Relaxed structures from a DFT study of interstitial H near the interface of Hf0.5Zr0.5O2/SiO2 on Si(001)

They can include metastable forms and reference structures, such as a clean host or a free molecule. Learned potentials proposed many of the starting structures, and made any amorphous part.

A periodic cell (H5Hf17O130Si122Zr16, charge +1), relaxed in r2SCAN:
290
Lattice="10.8885 0 0 0 10.8885 0 1.0861 -0.355 38.0228" pbc="T T T"
O 2.858 2.731 0.13
O 8.325 8.111 0.193
Si 4.035 3.859 0.289
Si 9.464 9.272 0.272
Si 1.597 1.734 0.418
Si 2.012 7.055 0.393
Si 4.111 9.39 0.423
Si 7.209 6.97 0.505
Si 7.515 1.804 0.578
Si 9.189 3.582 0.607
Si 2.835 0.056 1.618
Si 0.249 8.155 1.552
Si 8.49 0.025 1.723
Si 5.679 2.788 1.659
Si 3.038 5.466 1.73
Si 5.642 8.199 1.748
Si 8.32 5.388 1.805
Si 0.11 2.769 1.855
Si 4.279 1.383 2.983
Si 9.794 6.799 3.007
Si 1.54 9.538 3.008
Si 1.569 4.161 3.079
Si 4.353 6.808 3.137
Si 7.042 9.576 3.055
Si 9.794 1.3 3.201
Si 6.936 4.108 3.167
Si 5.639 0.033 4.393
Si 2.938 2.744 4.386
Si 2.923 8.195 4.396
Si 8.414 8.172 4.379
Si 8.36 2.711 4.451
Si 0.226 5.496 4.451
Si 5.657 5.473 4.545
Si 0.267 10.844 4.503
Si 1.618 1.379 5.801
Si 6.991 1.368 5.794
Si 4.262 4.087 5.812
Si 9.745 4.098 5.788
Si 7.07 6.843 5.817
Si 1.58 6.851 5.795
Si 4.296 9.549 5.775
Si 9.745 9.504 5.806
Si 8.373 0.002 7.128
Si 0.227 2.736 7.147
Si 2.923 5.477 7.148
Si 2.964 0.025 7.174
Si 5.648 2.737 7.152
Si 8.406 5.458 7.178
Si 0.217 8.167 7.176
Si 5.675 8.198 7.152
Si 4.327 1.387 8.541
Si 9.729 1.367 8.491
Si 1.577 4.122 8.511
Si 7.012 4.09 8.513
Si 4.308 6.815 8.507
Si 1.581 9.537 8.515
Si 7.04 9.553 8.523
Si 9.757 6.816 8.555
Si 11.07 -0.011 9.849
Si 5.708 0.035 9.887
Si 8.361 2.714 9.868
Si 2.97 2.791 9.861
Si 5.663 5.453 9.879
Si 11.112 5.451 9.903
Si 2.963 8.187 9.871
Si 8.383 8.187 9.902
Si 1.573 1.389 11.1
Si 9.698 4.089 11.215
Si 1.599 6.83 11.236
Si 7.004 6.82 11.246
Si 4.365 9.544 11.212
Si 7.043 1.368 11.309
Si 4.338 4.112 11.297
Si 9.721 9.551 11.293
Si 2.979 0.09 12.425
Si 11.072 2.666 12.464
Si 2.981 5.524 12.622
Si 8.355 5.461 12.6
Si 5.693 8.194 12.646
Si 11.126 8.185 12.601
Si 8.346 -0.02 12.728
Si 5.702 2.737 12.69
Si 1.548 4.052 13.737
Si 1.683 9.615 13.779
Si 4.298 1.313 13.952
Si 9.799 1.344 13.976
Si 9.747 6.823 13.951
Si 7.043 4.123 14.076
Si 4.268 6.931 14.061
Si 7.011 9.495 14.175
Si 2.643 2.517 15.079
Si 10.97 5.209 15.099
Si 0.576 0.195 15.198
Si 8.776 3 15.26
Si 5.865 5.781 15.322
Si 3.294 8.775 15.25
Si 5.106 10.405 15.273
Si 8.246 7.855 15.466
O 1.585 1.403 15.654
O 9.896 4.115 15.774
O 7.071 6.775 15.809
H 0.872 5.848 16.179
O 3.085 3.33 16.427
O 8.274 2.251 16.633
O 11.221 10.263 16.609
H 5.381 -0.047 16.674
O 5.101 5.425 16.727
O 2.503 8.645 16.724
O 8.931 8.114 16.957
Si 1.306 9.369 17.565
Si 2.655 3.372 17.972
O 6.586 3.7 17.955
Si 7.912 2.794 18.104
Si 5.34 4.715 18.14
O 10.059 5.948 18.055
O 1.143 4.031 18.151
Si 9.787 7.554 18.21
O 11.236 8.265 18.273
O 2.681 1.901 18.605
Si 10.561 4.531 18.622
O 9.3 3.511 18.679
O 3.882 4.192 18.666
O 1.994 10.255 18.736
O 7.425 1.611 19.061
O 5.884 5.687 19.318
Si 2.082 0.755 19.56
O 8.979 7.776 19.629
O 0.578 1.264 19.935
O 6.618 10.139 19.995
Si 7.514 0.586 20.292
O 10.863 4.84 20.273
O 9.111 0.262 20.419
H 0.853 5.182 20.502
Si 6.344 5.278 20.815
O 2.948 0.596 20.91
O 7.799 4.598 21.038
Si 10.361 1.034 21.064
Si 9.17 8.032 21.224
Hf 5.963 8.864 21.328
O 5.282 4.219 21.467
O 6.352 6.731 21.54
O 10.374 8.964 21.568
O 7.099 1.222 21.708
O 3.201 5.763 21.688
O 10 2.452 21.849
O 4.122 8.248 21.907
Zr 9.579 4.441 21.974
O 7.84 8.642 22.049
O 9.291 6.616 22.071
O 2.857 3.16 22.188
Si 3.887 4.389 22.23
O 1.521 7.675 22.185
O 10.949 0.299 22.386
Si 3 7.2 22.413
O 5.363 10.318 22.615
Hf 3.16 1.053 22.819
O 11.291 4.806 23.122
Zr 0.661 9.238 23.155
O 2.55 9.981 23.304
Zr 7.559 6.719 23.387
Hf 6.575 0.872 23.591
O 4.897 1.974 23.623
O 1.574 1.822 23.741
O 3.835 4.625 23.88
O 8.86 4.863 23.917
O 6.474 5.061 23.858
Hf 10.426 1.536 24.017
O 8.415 2.006 24.028
O 3.331 7.218 24.08
O 5.859 7.653 24.11
Hf 1.839 3.832 24.198
Zr 4.406 9.228 24.18
O 11.466 7.838 24.723
Zr 10.435 6.033 24.79
O 8.735 7.47 24.843
O 10.626 10.627 24.808
O 6.241 10.17 24.933
Hf 5.026 5.944 25.035
O 3.702 0.333 25.101
Zr 7.484 3.622 25.092
O 10.988 3.102 25.288
O 1.398 5.484 25.479
O 6.581 1.7 25.586
Zr 4.527 2.211 25.804
O 2.69 3.024 25.928
O 5.567 4.038 25.958
Hf 2.143 7.323 26.079
O 3.698 8.768 26.092
O 6.71 6.267 26.362
O 3.759 6.052 26.565
O 8.616 9.746 26.593
O 9.787 5.984 26.655
Zr 6.807 10.625 26.832
O 1.454 0.789 26.913
Hf 8.299 7.583 26.862
O 1.257 9.12 26.939
Hf 10.515 10.438 26.869
O 7.993 3.75 26.972
Zr 3.008 10.468 26.991
O 9.926 1.475 27.097
Hf 0.917 2.727 27.211
O 4.714 0.86 27.399
O 6.515 8.775 27.629
Zr 6.492 4.927 27.964
O 1.873 6.858 28.103
O 9.951 7.912 28.112
O 7.287 1.131 28.243
O 10.388 3.921 28.262
O 2.246 3.742 28.383
Hf 8.879 2.499 28.476
O 4.903 3.63 28.469
Zr 3.343 5.46 28.569
O 8.021 6.177 28.611
Hf 9.953 5.852 28.848
O 5.205 6.386 28.923
O 10.593 10.33 28.943
O 2.759 9.701 28.964
Zr 11.7 8.507 29.075
Zr 5.61 1.873 29.285
O 0.892 1.862 29.422
O 7.294 3.468 29.475
Hf 5.769 8.318 29.479
O 5.412 10.456 29.713
O 3.723 1.488 29.951
O 11.069 6.918 30.207
Hf 2.336 2.941 30.288
O 9.245 1.872 30.358
O 2.893 5.074 30.449
O 7.376 8.184 30.467
Hf 3.612 10.352 30.607
Zr 10.877 0.483 30.69
O 9.541 4.677 30.801
O 4.407 8.461 30.973
O 11.772 9.355 30.989
O 5.826 2.517 31.325
Zr 7.908 3.252 31.51
O 1.964 0.86 31.678
O 1.029 3.671 31.726
Si 10.563 4.503 32.035
Si 7.704 8.403 32.036
O 3.48 3.35 32.156
O 7.063 4.962 32.157
O 2.39 7.205 32.344
O 9.166 7.844 32.295
Hf 11.157 7.858 32.256
O 9.869 0.119 32.398
O 7.46 9.956 32.386
Si 4.82 2.592 32.611
Zr 2.506 5.167 32.579
O 7.773 1.702 32.723
O 11.214 5.807 32.716
O 3.201 9.832 32.769
O 6.492 7.605 32.864
Si 8.386 0.246 33.031
O 4.271 1.098 32.97
Si 2.75 0.472 33.078
O 9.737 3.596 33.137
O 4.723 5.949 33.052
Hf 4.049 7.95 33.057
Si 6.371 5.951 33.2
O 5.431 3.32 33.933
O 11.19 8.724 34.027
O 1.924 0.777 34.394
O 2.423 5.216 34.53
O 8.226 0.062 34.646
O 7.185 5.836 34.603
Si 9.971 3.438 34.807
O 3.398 7.631 34.905
O 11.499 2.88 35.132
O 8.775 2.508 35.324
O 9.251 7.471 35.328
O 3.474 2.551 35.399
O 9.635 4.915 35.356
Si 1.948 1.957 35.525
Si 5.102 2.809 35.47
Si 10.742 8.151 35.465
O 6.184 1.58 35.615
Si 8.486 6.062 35.57
Si 2.431 6.475 35.555
Si 7.794 1.248 35.66
O 11.81 6.992 35.83
O 5.432 3.825 36.7
O 10.801 9.242 36.693
O 1.863 1.275 36.99
O 2.869 5.905 37.007
O 7.874 5.993 37.07
O 8.155 0.798 37.155
H 5.846 9.604 37.233
H 10.753 3.645 37.294
O 4.115 7.899 37.965

A periodic cell (H5Hf17O130Si122Zr16, charge +1), relaxed in r2SCAN:
290
Lattice="10.8885 0 0 0 10.8885 0 1.0861 -0.355 38.0228" pbc="T T T"
O 2.856 2.734 0.123
O 8.324 8.112 0.188
Si 4.033 3.861 0.29
Si 9.462 9.274 0.277
Si 1.596 1.736 0.419
Si 2.01 7.057 0.395
Si 4.109 9.391 0.422
Si 7.208 6.972 0.508
Si 7.514 1.805 0.579
Si 9.187 3.584 0.607
Si 2.833 0.057 1.617
Si 0.247 8.157 1.554
Si 8.487 0.026 1.725
Si 5.677 2.789 1.658
Si 3.035 5.468 1.731
Si 5.64 8.201 1.749
Si 8.319 5.389 1.806
Si 0.109 2.772 1.855
Si 4.276 1.385 2.983
Si 9.792 6.801 3.009
Si 1.538 9.54 3.009
Si 1.566 4.163 3.08
Si 4.352 6.81 3.138
Si 7.039 9.578 3.057
Si 9.792 1.303 3.201
Si 6.934 4.109 3.166
Si 5.636 0.035 4.394
Si 2.936 2.746 4.387
Si 8.357 2.713 4.45
Si 2.921 8.197 4.396
Si 8.412 8.174 4.38
Si 0.266 -0.042 4.504
Si 0.223 5.498 4.452
Si 5.656 5.475 4.545
Si 1.616 1.381 5.802
Si 6.989 1.371 5.794
Si 4.261 4.089 5.813
Si 9.742 4.1 5.788
Si 7.067 6.845 5.818
Si 1.578 6.854 5.795
Si 9.744 9.507 5.807
Si 4.293 9.551 5.776
Si 8.371 0.006 7.128
Si 0.224 2.738 7.146
Si 2.921 5.481 7.148
Si 2.961 0.027 7.175
Si 5.647 2.74 7.153
Si 8.403 5.46 7.179
Si 0.215 8.17 7.178
Si 5.672 8.2 7.152
Si 4.324 1.39 8.541
Si 9.727 1.371 8.492
Si 1.573 4.125 8.508
Si 7.01 4.092 8.515
Si 4.305 6.818 8.508
Si 1.58 9.539 8.518
Si 7.038 9.556 8.521
Si 9.755 6.819 8.555
Si 5.706 0.036 9.887
Si 11.067 -0.008 9.85
Si 8.36 2.717 9.871
Si 2.965 2.794 9.858
Si 5.66 5.456 9.88
Si 11.111 5.454 9.903
Si 2.961 8.189 9.875
Si 8.38 8.19 9.898
Si 1.571 1.393 11.101
Si 9.7 4.093 11.217
Si 1.596 6.831 11.24
Si 7.002 6.827 11.243
Si 4.364 9.547 11.216
Si 7.04 1.369 11.309
Si 4.33 4.115 11.294
Si 9.717 9.552 11.292
Si 2.978 0.096 12.425
Si 11.074 2.671 12.469
Si 2.977 5.524 12.629
Si 8.356 5.472 12.594
Si 11.122 8.188 12.602
Si 8.343 -0.022 12.727
Si 5.692 2.739 12.681
Si 5.693 8.196 12.65
Si 1.547 4.054 13.752
Si 1.68 9.62 13.776
Si 4.295 1.319 13.955
Si 9.794 1.345 13.971
Si 9.746 6.827 13.955
Si 7.035 4.13 14.051
Si 4.267 6.932 14.065
Si 7.012 9.495 14.181
Si 2.643 2.519 15.097
Si 10.956 5.207 15.106
Si 0.572 0.199 15.195
Si 8.751 3 15.237
Si 3.291 8.781 15.247
Si 5.869 5.778 15.317
Si 5.105 10.409 15.271
Si 8.249 7.855 15.48
O 1.585 1.4 15.661
O 9.866 4.115 15.74
O 7.07 6.774 15.81
H 0.85 5.843 16.192
O 3.095 3.318 16.449
O 8.207 2.256 16.594
O 11.208 10.259 16.599
H 5.377 -0.045 16.673
O 5.118 5.394 16.72
O 2.5 8.652 16.72
O 8.928 8.111 16.972
Si 1.299 9.373 17.557
Si 2.625 3.393 17.986
O 6.529 3.631 18.015
Si 7.902 2.776 18.088
O 1.109 4.01 18.124
Si 5.326 4.701 18.144
O 10.048 5.942 18.06
Si 9.796 7.54 18.218
O 11.238 8.271 18.276
O 2.7 1.929 18.647
O 9.278 3.502 18.623
O 3.846 4.242 18.68
Si 10.553 4.535 18.696
O 1.986 10.275 18.719
O 7.477 1.553 19.034
O 5.909 5.691 19.299
Si 2.073 0.765 19.556
O 9 7.793 19.649
O 11.453 1.274 19.924
O 6.641 10.119 20.015
Si 7.523 0.581 20.301
O 10.844 4.816 20.276
O 9.112 0.265 20.514
Si 6.394 5.292 20.787
O 2.921 0.57 20.92
Si 10.389 1.045 21.089
O 7.819 4.59 21.052
H 2.147 5.51 21.231
Si 9.18 8.048 21.239
Hf 5.974 8.85 21.337
O 5.251 4.297 21.433
O 6.404 6.732 21.53
O 3.013 5.702 21.647
O 10.363 8.999 21.617
O 7.042 1.232 21.696
O 4.118 8.126 21.686
Zr 9.713 4.494 21.826
O 10.03 2.436 21.923
O 2.845 3.116 22.145
O 9.326 6.636 22.092
O 7.85 8.642 22.072
Si 3.894 4.295 22.232
O 1.481 7.664 22.164
O 11.052 0.313 22.385
Si 2.974 7.291 22.402
O 5.318 10.289 22.627
Hf 3.153 1 22.823
O 11.328 4.812 23.155
Zr 11.54 9.255 23.183
O 2.596 9.912 23.319
Zr 7.597 6.685 23.373
Hf 6.56 0.87 23.581
O 4.873 1.974 23.622
O 1.614 1.814 23.789
O 3.817 4.667 23.823
O 6.468 5.045 23.83
O 8.871 4.882 23.944
Hf 10.433 1.558 23.993
O 8.406 1.97 24.037
O 3.354 7.237 24.023
O 5.864 7.651 24.084
Hf 1.834 3.823 24.241
Zr 4.451 9.245 24.268
O 11.483 7.836 24.728
Zr 10.427 6.028 24.791
O 8.742 7.479 24.845
O 10.627 10.634 24.794
O 6.273 10.16 24.932
Hf 5.051 5.946 25.021
O 3.733 0.307 25.133
Zr 7.511 3.627 25.053
O 10.992 3.091 25.3
O 1.395 5.476 25.509
O 6.572 1.689 25.587
Zr 4.545 2.21 25.84
O 5.576 4.041 25.924
O 2.711 3.036 25.955
Hf 2.137 7.311 26.096
O 3.705 8.744 26.131
O 6.711 6.275 26.342
O 3.76 6.04 26.537
O 8.633 9.748 26.598
O 9.792 5.996 26.666
Zr 6.833 -0.252 26.838
O 1.47 0.788 26.914
Hf 8.308 7.585 26.857
O 1.262 9.119 26.948
Hf 10.528 10.447 26.863
O 7.993 3.745 26.953
Zr 3.012 10.46 27.023
O 9.937 1.477 27.112
Hf 0.922 2.723 27.234
O 4.726 0.847 27.421
O 6.519 8.786 27.627
Zr 6.499 4.919 27.938
O 1.89 6.864 28.112
O 9.949 7.912 28.128
O 7.299 1.132 28.251
O 10.39 3.928 28.264
O 4.912 3.607 28.422
O 2.248 3.745 28.395
Hf 8.88 2.511 28.475
Zr 3.352 5.457 28.564
O 8.013 6.176 28.6
Hf 9.946 5.856 28.855
O 5.21 6.381 28.904
O 10.599 10.334 28.938
O 2.758 9.706 28.986
Zr 11.695 8.509 29.087
Zr 5.617 1.872 29.288
O 0.899 1.863 29.415
O 7.291 3.475 29.47
Hf 5.775 8.312 29.475
O 5.427 10.457 29.725
O 3.73 1.491 29.953
O 11.076 6.911 30.21
Hf 2.341 2.94 30.297
O 9.25 1.883 30.355
O 2.926 5.067 30.448
O 7.376 8.173 30.468
Hf 3.633 10.357 30.62
Zr 10.875 0.485 30.689
O 9.534 4.687 30.801
O 4.415 8.458 30.971
O 11.75 9.356 30.995
O 5.819 2.534 31.322
Zr 7.905 3.259 31.51
O 1.962 0.863 31.677
O 1.026 3.684 31.713
Si 10.559 4.509 32.034
Si 7.701 8.401 32.037
O 3.468 3.344 32.17
O 7.064 4.967 32.158
O 2.389 7.207 32.34
O 9.163 7.841 32.298
Hf 11.152 7.859 32.266
O 9.864 0.127 32.395
O 7.459 9.956 32.378
Si 4.817 2.594 32.613
Zr 2.503 5.171 32.579
O 7.763 1.702 32.712
O 11.211 5.808 32.722
O 3.199 9.832 32.765
O 6.489 7.608 32.868
Si 8.38 0.249 33.026
O 4.274 1.092 32.956
Si 2.748 0.473 33.077
O 9.735 3.595 33.132
O 4.722 5.949 33.053
Hf 4.049 7.949 33.059
Si 6.37 5.953 33.204
O 5.431 3.319 33.933
O 11.186 8.73 34.031
O 1.926 0.778 34.392
O 2.424 5.22 34.528
O 8.218 0.064 34.64
O 7.184 5.837 34.606
Si 9.97 3.438 34.804
O 3.397 7.633 34.903
O 11.498 2.881 35.125
O 8.771 2.507 35.315
O 9.25 7.472 35.327
O 3.473 2.552 35.393
O 9.633 4.915 35.351
Si 1.947 1.958 35.525
Si 5.1 2.811 35.473
Si 10.74 8.154 35.47
O 6.181 1.58 35.615
Si 8.485 6.063 35.573
Si 2.43 6.476 35.557
Si 7.792 1.249 35.66
O 11.808 6.992 35.825
O 5.431 3.828 36.7
O 10.801 9.244 36.695
O 1.862 1.277 36.988
O 2.868 5.907 37.007
O 7.874 5.993 37.071
O 8.159 0.8 37.152
H 5.843 9.605 37.231
H 10.748 3.644 37.291
O 4.113 7.9 37.962

A periodic cell (H5Hf17O130Si122Zr16, net moment 1 μB), relaxed in r2SCAN:
290
Lattice="10.8885 0 0 0 10.8885 0 1.0861 -0.355 38.0228" pbc="T T T"
O 2.866 2.711 0.143
O 8.33 8.094 0.207
Si 4.04 3.842 0.29
Si 9.47 9.253 0.272
Si 1.601 1.715 0.412
Si 2.015 7.031 0.379
Si 4.117 9.368 0.42
Si 7.213 6.951 0.504
Si 7.518 1.783 0.572
Si 9.193 3.559 0.605
Si 0.253 8.128 1.544
Si 2.836 0.032 1.61
Si 8.49 0.002 1.718
Si 5.682 2.765 1.655
Si 3.035 5.443 1.726
Si 5.643 8.174 1.747
Si 8.32 5.362 1.801
Si 0.112 2.742 1.853
Si 4.282 1.355 2.975
Si 9.798 6.771 2.998
Si 1.543 9.508 2.999
Si 7.045 9.55 3.05
Si 1.571 4.133 3.073
Si 4.353 6.781 3.132
Si 9.795 1.272 3.196
Si 6.938 4.08 3.163
Si 5.637 0.002 4.384
Si 2.938 2.712 4.377
Si 8.359 2.68 4.444
Si 0.224 5.463 4.442
Si 8.414 8.14 4.369
Si 2.922 8.164 4.389
Si 5.655 5.442 4.538
Si 0.267 10.81 4.495
Si 1.618 1.343 5.79
Si 6.991 1.333 5.784
Si 4.262 4.051 5.804
Si 9.744 4.063 5.778
Si 1.579 6.816 5.785
Si 7.07 6.809 5.807
Si 4.296 9.515 5.766
Si 9.745 9.468 5.797
Si 8.37 -0.037 7.116
Si 0.224 2.697 7.135
Si 5.646 2.698 7.141
Si 2.918 5.438 7.138
Si 5.672 8.16 7.14
Si 2.961 -0.013 7.163
Si 8.402 5.419 7.166
Si 0.214 8.126 7.166
Si 4.324 1.347 8.528
Si 9.727 1.324 8.476
Si 7.012 4.048 8.501
Si 1.571 4.08 8.499
Si 4.305 6.774 8.492
Si 9.755 6.772 8.542
Si 1.58 9.494 8.501
Si 7.036 9.513 8.511
Si 11.067 -0.057 9.832
Si 2.964 2.747 9.846
Si 5.7 -0.009 9.876
Si 8.359 2.667 9.853
Si 5.656 5.408 9.863
Si 11.104 5.404 9.894
Si 2.959 8.141 9.857
Si 8.377 8.139 9.883
Si 1.572 1.338 11.083
Si 9.695 4.034 11.206
Si 1.597 6.78 11.222
Si 6.997 6.773 11.225
Si 4.357 9.497 11.2
Si 7.037 1.324 11.293
Si 4.329 4.067 11.28
Si 9.718 9.499 11.27
Si 2.969 0.038 12.416
Si 11.077 2.61 12.452
Si 8.336 5.403 12.575
Si 2.975 5.474 12.613
Si 5.685 8.142 12.628
Si 11.122 8.133 12.581
Si 8.343 -0.076 12.698
Si 5.687 2.69 12.67
Si 1.555 3.992 13.73
Si 1.672 9.561 13.771
Si 4.291 1.263 13.937
Si 9.795 1.277 13.945
Si 9.742 6.755 13.908
Si 7.012 4.08 14.057
Si 4.26 6.885 14.051
Si 7.01 9.441 14.144
Si 2.646 2.462 15.09
Si 10.953 5.139 15.07
Si 0.565 0.136 15.195
Si 8.741 2.925 15.201
Si 3.295 8.737 15.239
Si 5.113 10.358 15.249
Si 5.842 5.739 15.333
Si 8.249 7.793 15.412
O 1.575 1.346 15.625
O 9.865 4.038 15.682
O 7.067 6.729 15.778
H 0.868 5.781 16.135
O 3.098 3.23 16.449
O 8.204 2.151 16.539
H 5.394 -0.096 16.648
O 11.23 10.218 16.614
O 5.067 5.436 16.741
O 2.524 8.626 16.719
O 8.976 8.06 16.87
Si 1.315 9.322 17.573
O 6.548 3.652 17.816
O 10.072 5.847 17.913
Si 7.868 2.736 18.011
Si 2.621 3.305 17.994
O 1.102 3.923 18.09
Si 5.322 4.66 18.131
Si 9.818 7.433 18.106
O 11.251 8.181 18.233
O 9.261 3.43 18.525
O 2.654 1.837 18.649
Si 10.535 4.457 18.635
O 3.867 4.135 18.659
O 1.98 10.187 18.772
O 7.342 1.588 18.987
O 5.925 5.58 19.32
O 8.979 7.631 19.512
Si 2.093 0.684 19.621
O 6.601 10.138 19.95
O 0.596 1.145 20.055
O 10.753 4.775 20.198
Si 7.455 0.608 20.256
O 9.06 0.291 20.351
Si 6.407 5.218 20.828
O 2.988 0.525 20.953
Si 10.291 0.99 21.101
O 7.857 4.566 21.073
Si 9.221 7.923 21.081
H 11.408 8.226 21.073
O 10.6 8.804 21.198
Hf 6.057 8.804 21.278
O 5.313 4.204 21.496
O 6.439 6.703 21.508
O 7.065 1.295 21.655
O 3.309 5.831 21.709
Zr 9.756 4.465 21.833
O 10.046 2.406 21.913
O 4.149 8.355 21.9
O 8.027 8.653 21.903
O 9.412 6.618 22.045
O 2.893 3.19 22.239
O 1.566 7.747 22.166
Si 3.922 4.426 22.258
O 10.651 0.127 22.436
Si 3.059 7.264 22.41
O 5.793 10.142 22.635
Hf 3.148 1.055 22.863
O 11.325 4.825 23.156
Zr 11.524 9.276 23.27
Zr 7.627 6.684 23.368
O 2.415 10.012 23.38
Hf 6.615 0.897 23.567
O 4.931 1.956 23.614
O 1.494 1.83 23.668
O 3.858 4.659 23.909
O 6.487 5.069 23.855
Hf 10.396 1.559 24.035
O 8.406 2.016 24.026
O 8.885 4.902 23.951
O 3.355 7.271 24.067
O 5.944 7.651 24.055
Zr 4.443 9.332 24.147
Hf 1.861 3.84 24.194
O 11.486 7.844 24.731
Zr 10.453 6.007 24.815
O 8.786 7.496 24.824
O 10.668 10.646 24.855
Hf 5.065 6.012 25.018
O 6.152 10.26 25.026
O 3.606 0.434 25.131
Zr 7.504 3.662 25.084
O 10.983 3.131 25.297
O 1.435 5.503 25.491
O 6.602 1.751 25.601
Zr 4.552 2.229 25.786
O 2.686 3.028 25.92
O 5.592 4.092 25.978
Hf 2.183 7.359 26.079
O 3.713 8.803 26.11
O 6.741 6.313 26.355
O 3.794 6.095 26.566
O 8.62 9.783 26.58
O 9.803 6.012 26.681
Hf 8.32 7.625 26.842
Zr 6.799 -0.227 26.873
O 1.258 9.146 26.946
Hf 10.517 10.467 26.904
O 1.433 0.817 26.972
O 8.013 3.787 26.983
Zr 3.02 10.503 26.964
O 9.915 1.509 27.101
Hf 0.925 2.753 27.197
O 4.757 0.886 27.406
O 6.558 8.787 27.65
Zr 6.503 4.956 27.939
O 1.892 6.886 28.11
O 9.964 7.955 28.115
O 7.306 1.167 28.278
O 10.406 3.954 28.28
O 2.26 3.757 28.381
Hf 8.89 2.543 28.48
O 4.908 3.668 28.48
Zr 3.357 5.479 28.549
O 8.026 6.211 28.612
Hf 9.953 5.887 28.841
O 5.211 6.407 28.927
O 2.755 9.724 28.975
O 10.592 10.357 28.974
Zr 0.832 8.533 29.075
Zr 5.617 1.914 29.267
O 0.89 1.893 29.454
O 7.298 3.503 29.482
Hf 5.79 8.324 29.475
O 5.423 10.456 29.701
O 3.738 1.507 29.957
O 11.072 6.947 30.216
Hf 2.351 2.961 30.28
O 9.247 1.904 30.376
O 2.903 5.098 30.444
O 7.387 8.186 30.484
Hf 3.629 10.365 30.594
Zr 10.886 0.511 30.701
O 9.543 4.697 30.817
O 4.425 8.473 30.983
O 0.894 9.377 31.003
O 5.838 2.536 31.33
Zr 7.914 3.268 31.501
O 1.981 0.876 31.689
O 1.044 3.695 31.729
Si 10.573 4.518 32.039
Si 7.71 8.424 32.046
O 3.491 3.371 32.159
O 7.08 4.983 32.165
Hf 11.161 7.875 32.244
O 2.395 7.227 32.345
O 9.171 7.873 32.323
O 9.876 0.142 32.415
O 7.461 9.981 32.382
Si 4.831 2.614 32.611
Zr 2.512 5.189 32.554
O 7.777 1.728 32.745
O 11.22 5.824 32.722
O 3.228 9.851 32.78
O 6.502 7.629 32.886
Si 8.388 0.268 33.028
O 4.285 1.127 32.996
O 4.735 5.966 33.05
Hf 4.06 7.967 33.046
Si 2.77 0.488 33.078
O 9.759 3.603 33.149
Si 6.381 5.971 33.2
O 5.437 3.341 33.941
O 11.207 8.727 34.035
O 1.939 0.784 34.397
O 2.433 5.217 34.518
O 8.226 0.065 34.646
O 7.191 5.845 34.61
Si 9.984 3.441 34.808
O 3.412 7.635 34.909
O 11.509 2.885 35.15
O 8.793 2.508 35.342
O 9.264 7.469 35.343
O 3.483 2.56 35.42
O 9.643 4.913 35.371
Si 1.958 1.96 35.524
Si 5.109 2.819 35.467
Si 2.446 6.473 35.539
Si 10.759 8.145 35.462
O 6.193 1.592 35.621
Si 8.494 6.061 35.568
Si 7.802 1.253 35.654
O 11.827 6.99 35.842
O 5.437 3.823 36.712
O 10.808 9.232 36.701
O 1.87 1.268 36.989
O 2.881 5.888 36.995
O 7.877 5.985 37.07
O 8.155 0.787 37.151
H 5.855 9.583 37.232
H 10.764 3.628 37.299
O 4.121 7.877 37.969
